Computed values

| compound | case | functional | remark | result |
|---|---|---|---|---|
| Ir(acac)(CO)₂(ads) → Ir(CO)₂(ads) + acac(ads) on Ir(111) at a precoverage of 23.0 B nm⁻² | 1.61 nm² cell, acac: acetylacetonate | r2SCAN+rVV10//rev-vdW-DF2 | the same calculation in rev-vdW-DF2 missed its lab check on clean surfaces' barriers; the layer has a lower arrangement that the search missed; the search may have missed a lower arrangement of the layer; DFT didn't follow the whole path | activation energy (E_a) relative to the adsorbed reactant state 0.79 eV; apparent activation energy relative to the gas-phase reactant -2.04 eV; difference in gas-referenced transition-state energy between the covered and clean surfaces (covered − clean) 0.36 eV |
| Al(C₂H₅)F₂* → AlF₂* + C₂H₅* on Al-terminated NiAl(100) | - | RPBE//rev-vdW-DF2 | - | activation energy (E_a) relative to the adsorbed reactant state 0.68 eV; apparent activation energy relative to the gas-phase reactant -1.15 eV |
| surface reaction [Rh(CH₃C(O)CHC(CH₂)O)(acac)]_ad → [Rh(acac)]_ad + [CH₃C(O)CHC(CH₂)O]_ad on the (100) facet of Rh | acac: acetylacetonate | optB88-vdW//rev-vdW-DF2 | the same calculation in rev-vdW-DF2 missed its lab check; DFT didn't follow the whole path | activation energy (E_a) relative to the adsorbed reactant state 1.31 eV |
| reaction Ru(Me-amd)2(CO)2* → Ru(Me-amd)2(CO)* + CO* on Ru(0001) precovered with 3.8 NH per nm² | 1.59 nm² cell, Me-amd: N,N'-dimethylacetamidinate | optB88-vdW//rev-vdW-DF2 | the same calculation in rev-vdW-DF2 missed its lab check on clean surfaces' barriers | activation energy (E_a) relative to the adsorbed reactant state 0.33 eV; apparent activation energy relative to the gas-phase reactant -3.29 eV |
| the reaction N2H4* → 2 NH2* on Mo(321) precovered with 6.3 Br per nm² | 1.11 nm² cell | r2SCAN+rVV10//rev-vdW-DF2 | the same calculation in rev-vdW-DF2 missed its lab check on clean surfaces' barriers | activation energy (E_a) relative to the adsorbed reactant state 0.59 eV; reverse reaction barrier with respect to separately adsorbed products 3.55 eV; difference in gas-referenced transition-state energy between the covered and clean surfaces (covered − clean) 0.75 eV |
| CHCC* → CCC* + H* on the Al-terminated D0₂₃ ZrAl₃(110) surface | - | optB88-vdW//rev-vdW-DF2 | the same calculation in rev-vdW-DF2 missed its lab check | activation energy (E_a) relative to the adsorbed reactant state 1.08 eV |
| CH₂NH₂* dissociation to CH₂NH* and H* on NiSi(010) with mixed Ni/Si termination (indexed with b < a < c) | - | optB88-vdW//rev-vdW-DF2 | the same calculation in rev-vdW-DF2 missed its lab check | activation energy (E_a) relative to the adsorbed reactant state 0.92 eV |
| the reaction RuF5* → RuF4* + F* on Al-terminated RuAl(100) precovered with 5.6 CH3 per nm² | 1.07 nm² cell | r2SCAN+rVV10//rev-vdW-DF2 | the same calculation in rev-vdW-DF2 missed its lab check on clean surfaces' barriers; the layer rearranges into a higher form than its reference, and a lower one may exist | activation energy (E_a) relative to the adsorbed reactant state 0.69 eV; reverse reaction barrier with respect to separately adsorbed products 2.33 eV; difference in gas-referenced transition-state energy between the covered and clean surfaces (covered − clean) 1.43 eV |
| surface reaction Ti(CH₃CH(CH₃)O)4(a) → Ti(CH₃CH(CH₃)O)3(a) + CH₃CH(CH₃)O(a) on Si-terminated C54-TiSi₂(111) with a preadsorbed H density of 13.2 nm⁻² | slab cell with a surface area of 1.82 nm² | RPBE//rev-vdW-DF2 | the surface itself rearranges; the layer has a lower arrangement that the search missed; the saddle has no imaginary mode on a rigid slab; the search may have missed a lower arrangement of the layer; may include a further rebuilding of the surface; the reactant is unbound in this method, so this means little | activation energy (E_a) relative to the adsorbed reactant state 1.27 eV |
| adsorbed CH₃C(CH₂)N → adsorbed CH₃C(CH)N + adsorbed H on θ-CuAl₂(101) with Al/Cu termination | - | rev-vdW-DF2 | this method missed its lab check; the surface itself rearranges | activation energy (E_a) relative to the adsorbed reactant state 1.02 eV |
| Al(N(CH₃)₂)F₂* → AlF₂* + N(CH₃)₂* on the Al-terminated Ni₂Al₃(101̄1) surface | - | optB88-vdW//rev-vdW-DF2 | the same calculation in rev-vdW-DF2 missed its lab check; the barrier may be far too high, as the path may not begin at the reactant's lowest pose | activation energy (E_a) relative to the adsorbed reactant state 1.12 eV; apparent activation energy relative to the gas-phase reactant -1.89 eV |
| bond-breaking step that turns adsorbed CHCNH into adsorbed CHCN plus hydrogen adatom on Co/Si-terminated CoSi₂(110) | - | r2SCAN+rVV10//rev-vdW-DF2 | the same calculation in rev-vdW-DF2 missed its lab check | activation energy (E_a) relative to the adsorbed reactant state 0.93 eV |
| elementary step CH₃N(CH₂)CH₂* → CH₂NCH₂* + CH₃* over Al/Cu-terminated η2-CuAl(001) with lattice axes ordered b < c < a | - | rev-vdW-DF2 | this method missed its lab check; a stray imaginary mode, so a lower structure may lie near | activation energy (E_a) relative to the adsorbed reactant state 1.82 eV |
| the reaction Pt(CH2CHCH2)2* → Pt(CH2CHCH2)(CH2CHCH)* + H* on Si-terminated PtSi(011) (axes b < a < c) precovered with 17.7 Pt per nm² | 1.58 nm² cell | optB88-vdW//rev-vdW-DF2 | the same calculation in rev-vdW-DF2 missed its lab check on clean surfaces' barriers; the surface itself rearranges; DFT didn't follow the whole path | activation energy (E_a) relative to the adsorbed reactant state 1.41 eV |